First-principles data

| Compound | Space group | System | Functional | Remark | Result |
|---|---|---|---|---|---|
| orthorhombic ZnCo2Zr2 | Immm | - | DFT-r2SCAN | - | incompressibility 141 GPa |
| orthorhombic LaSbS3 | Pnma | - | r2SCAN+rVV10 | - | net magnetic moment μ 0.00 Bohr magnetons per atom |
| orthorhombic WTa | Cmmm | - | DFT-r2SCAN | - | second-largest principal plasma energy ħω_p as a fraction of the largest 0.99; planar-surface αs 35 %; T_vis (daylight, 10 nm thick film) 20 %; localized surface plasmon resonance quality factor −ε1/ε2 at 633 nm 0.06; R(633 nm) 57 %; polarised reflectance contrast ΔR at 633 nm 3 points |
| rhombohedral Cr3Se8 | R-3 | - | DFT-r2SCAN | - | D_calc 5.68 g cm⁻³; E_compound − E_competing phases 31 meV/atom; atomisation energy per atom 3.33 eV/atom; density of states at the Fermi level 0.03 per eV per atom |
| monoclinic NbScO4 | C2/m | - | DFT-r2SCAN | - | mean atomic volume 13.7 Å³/atom |
| BaP2 | P21/c | - | AMSET without the carriers' screening of phonons (r2SCAN's bands fitted to HSE06's, with spin-orbit coupling) | - | relative contribution of polar optical phonons to electron scattering in the pure crystal at 600 K 98 %; thermoelectric power factor (PF) anisotropy ratio, best/worst axis, with electron doping optimised for the best axis (AMSET, T = 600 K) 2.4; (S²σ)_max along the best-performing axis (n-type, T = 600 K, AMSET) 6.7 μW/(cm K²); electron conductivity σn at 600 K (10¹⁹ electrons/cm³, AMSET) 25 S/cm; μn from AMSET at 600 K and 10¹⁹ electrons/cm³ 16 cm²/(V s) |
| monoclinic VMn2O5 | C2/c | - | DFT-r2SCAN | - | largest local moment 3.95 Bohr magnetons; volume magnetization μ0M 0.00 T; energy of the lowest non-ferromagnetic order relative to the ferromagnetic state -36 meV per magnetic atom |
| Cr5Se6S2 | C2/m | - | DFT-r2SCAN | - | incompressibility 58 GPa |
| rhombohedral Cu4YP2 | R-3m | - | DFT-r2SCAN | - | mean atomic volume 14.3 Å³/atom |
| LiNbO3-type SnZnO3 | R3c | - | Boltzmann equation in r2SCAN | - | proportion of κL due to wave-like phonon tunnelling at room temperature (Boltzmann equation, r2SCAN) 5.09 %; ratio of the largest to the smallest principal lattice thermal conductivity at room temperature calculated with r2SCAN 1.14; lattice thermal conductivity along the least conductive direction at room temperature (r2SCAN) 7.70 W/(m K); r2SCAN average phonon linewidth-to-frequency ratio at room temperature 2.3 %; directionally averaged lattice thermal conductivity κL at room temperature from the r2SCAN phonon BTE 8.06 W/(m K) |
| hexagonal TaGdB4 | P6/mmm | - | DFT-r2SCAN | the magnetic order is undecided | largest local moment 6.99 Bohr magnetons; volume magnetization μ0M 1.30 T; Fermi-level spin polarization magnitude 16 %; energy of the lowest non-ferromagnetic order relative to the ferromagnetic state -3 meV per magnetic atom |
| Bi2AsSe | R-3m | (10-11) surface | r2SCAN+rVV10 | - | surface energy per unit area 0.26 J/m² |